formula; symmetry; functional; formation energy from the elements [eV atom⁻¹]
orthorhombic Ti3Mo; No. 63; HSE06; 0.01